First-principles data

NbW4MoC6 (P-6m2) / PBEsol / ρ(300 K): 19 micro-ohm cm